Computed values

Crystal	Symmetry	Case	Functional	Remark	Result
Ca3AsBrCl2	P4/mmm	-	HSE	without LO-TO splitting	highest phonon wavenumber at q = 0 (without LO–TO splitting) 245 cm-1
Al4SbAs3	P-43m	-	r²SCAN	-	enthalpy of formation -0.51 eV atom⁻¹
Cd4Zn3S5Te2	R3m	-	r²SCAN	-	a 4.119 Å; unit cell dimension c 72.32 Å; D_calc 4.976 g/cm^3; mean distance to the closest neighbouring atom 2.483 Å; shortest Zn–neighbor distance in the first coordination shell 2.329 Å; maximum distance from Zn to its first-shell neighbors 2.626 Å
HfIrRhIn	I-4m2	-	r²SCAN	-	enthalpy of formation -0.82 eV atom⁻¹
SrMg5Te6	C2/m	-	HSE	-	enthalpy of formation -1.11 eV atom⁻¹
Pb5Si2C	Cmm2	-	optB88-vdW	-	lowest optical phonon frequency at Γ (imaginary shown as negative) 14.05 cm-1
ScSnTe	P4/nmm	+0.5% biaxial strain in the (001) plane	TM	-	density of states within about 0.2 eV of the Fermi energy 0.498 states/eV per atom; E_strained − E_unstrained 0.466 meV per atom; average in-plane stress (tensile positive) 0.786 GPa
RbSbCl3F	P1	-	GGA-PBEsol	-	calculated E_g 3.27 eV
Ga4P3Sb	I-42m	-	r²SCAN	-	enthalpy of formation -0.41 eV atom⁻¹
In4GaPSb4	R3m	-	optB86b-vdW	doubtful: it includes the strain energy of another functional's geometry	enthalpy of formation -0.06 eV atom⁻¹
Cd2HgZnTe4	Pm	-	DFT-LDA	-	bulk modulus B 47 GPa
Ba3Lu2S6	I4/mmm	-	vdW-DF2	-	enthalpy of formation -2.44 eV atom⁻¹
RbCsMgBr3Cl	Imm2	-	r²SCAN	doubtful	hole effective mass (harmonic mean over directions) 2.308 mₑ
KCl2F	P4/mmm	-	DFT-LDA	without LO-TO splitting	highest phonon wavenumber at q = 0 (without LO–TO splitting) 461 cm-1
Pb2CdSe3	C2/m	-	TASK	-	calculated E_g 1.15 eV
Sr4ZrPb3O12	P-1	+0.8% equibiaxial strain in (010)	GGA-PBEsol	-	lowest optical phonon frequency at Γ (imaginary shown as negative) 65.91 cm-1; average high-frequency dielectric constant 5.764; directionally averaged long-wavelength refractive index 2.401